First-principles data

At the r²SCAN+rVV10 level, Tm2Te5O13 (P-1) shows a formation energy of -1.94 eV/atom.